Computed values

When yttrium-doped AlN, rocksalt phase, doping level 4.17% of cation sites (stress-free, one quasi-random Al46Y2N48 cell) is calculated with r2SCAN (remark: the same calculation in r2SCAN+rVV10 missed its lab check), the relative energy (wurtzite phase = 0) is 372.6 meV per formula unit.
We ran HSE06 on r²SCAN+rVV10 geometries on zincblende Al0.75Sc0.25N with 8.33% of the cations replaced by Hf and 8.33% of the anions by C (stress-free, one quasi-random Al32Sc12Hf4C4N44 cell) (remark: not checked against measurements) and found that its relative energy (wurtzite phase = 0) is 141.5 meV per formula unit.
We ran PBEsol on Gd-doped layered hexagonal Al0.75Sc0.25N (8.33% of cation sites, layers held flat) (stress-free, one quasi-random Al32Sc12Gd4N48 cell) (remark: not checked against measurements) and found that its relative energy (wurtzite phase = 0) is 100.4 meV per formula unit.
When layered hexagonal phase of AlN containing calcium at 12.5% and silicon at 12.5% of the cation sites, constrained to stay flat (stress-free, one quasi-random Al36Ca6Si6N48 cell) is calculated with r²SCAN+rVV10 (remark: not checked against measurements), the relative energy (wurtzite phase = 0) is 273.6 meV per formula unit.
We ran r2SCAN on gadolinium-doped AlN, rocksalt phase, doping level 8.33% of cation sites (stress-free, one quasi-random Al44Gd4N48 cell) (remark: the same calculation in r2SCAN+rVV10 missed its lab check) and found that its relative energy (wurtzite phase = 0) is 421.0 meV per formula unit.
When layered hexagonal (held flat) Zn0.67Mg0.33O with uncompensated vacancies on 6.25% of the O sites (stress-free, one quasi-random Zn32Mg16O45 cell) is calculated with LDA (remark: not checked against measurements), the relative energy (wurtzite phase = 0) is 66.0 meV per formula unit.
When Lu-doped zinc-blende Ga0.75Sc0.25N (16.7% of cations replaced) (stress-free, one quasi-random Ga28Sc12Lu8N48 cell) is calculated with LDA (remark: not checked against measurements), the relative energy (wurtzite phase = 0) is 68.1 meV per formula unit.
We ran r2SCAN on boron-doped AlN, rocksalt phase, doping level 8.33% of cation sites (stress-free, one quasi-random Al44B4N48 cell) (remark: the same calculation in r2SCAN+rVV10 missed its lab check) and found that its relative energy (wurtzite phase = 0) is 421.5 meV per formula unit.
We ran r²SCAN+rVV10 on Y-doped zinc-blende Al0.83Sc0.17N (16.7% of cations replaced) (stress-free, one quasi-random Al32Sc8Y8N48 cell) (remark: not checked against measurements) and found that its relative energy (wurtzite phase = 0) is 108.7 meV per formula unit.
We ran HSE06 on r²SCAN+rVV10 geometries on beryllium-substituted bulk Al0.75Sc0.25N in the graphite-like hexagonal phase (sheets held planar, 18.8% of cations substituted, compensated by removing 6.25% of the nitrogen) (stress-free, one quasi-random Al27Sc12Be9N45 cell) (remark: not checked against measurements) and found that its relative energy (wurtzite phase = 0) is 82.3 meV per formula unit.
When layered hexagonal phase of AlN containing magnesium at 12.5% and silicon at 12.5% of the cation sites, constrained to stay flat (stress-free, one quasi-random Al36Mg6Si6N48 cell) is calculated with r2SCAN (remark: not checked against measurements), the relative energy (wurtzite phase = 0) is 231.3 meV per formula unit.
When rock salt Al0.75Sc0.25N with Ge on 18.8% of the cation sites and compensating vacancies on 6.25% of the cation sites (stress-free, one quasi-random Al24Sc12Ge9N48 cell) is calculated with PBEsol (remark: the same calculation in r2SCAN+rVV10 missed its lab check), the relative energy (wurtzite phase = 0) is 126.3 meV per formula unit.
When layered hexagonal phase of AlN containing beryllium at 4.17% and hafnium at 4.17% of the cation sites, constrained to stay flat (stress-free, one quasi-random Al44Be2Hf2N48 cell) is calculated with HSE06 on r²SCAN+rVV10 geometries (remark: not checked against measurements), the relative energy (wurtzite phase = 0) is 197.6 meV per formula unit.
When ZB Al0.75Sc0.25N with O at 6.25% of the anion sites and charge-balancing vacancies at 2.08% of the cation sites (stress-free, one quasi-random Al35Sc12N45O3 cell) is calculated with PBEsol (remark: not checked against measurements), the relative energy (wurtzite phase = 0) is 109.1 meV per formula unit.
We ran PBEsol on layered hexagonal phase of GaN containing magnesium at 12.5% and titanium at 12.5% of the cation sites, constrained to stay flat (stress-free, one quasi-random Ga36Mg6Ti6N48 cell) (remark: not checked against measurements) and found that its relative energy (wurtzite phase = 0) is 274.0 meV per formula unit.
We ran HSE06 on r²SCAN+rVV10 geometries on Y-doped layered hexagonal Al0.67Sc0.33N (2.08% of cation sites, layers held flat) (stress-free, one quasi-random Al31Sc16YN48 cell) (remark: not checked against measurements) and found that its relative energy (wurtzite phase = 0) is 75.9 meV per formula unit.